Compound & Symmetry & Functional & Remark & Theoretical energy difference ΔE (absorption onset minus band gap) [eV] & Direct-transition absorption onset at α = 10 × 10⁴ cm⁻¹ [eV] & α_dir(589 nm) [per μm] & Theoretical maximum power conversion efficiency of a 0.5 μm thick solar cell from direct absorption [%] \\
\hline
ErTm5N6 & C2/m & r2SCAN shifted to the HSE06 gap & 4f levels left out & 0.55 & 1.63 & 19 & 17.4 \\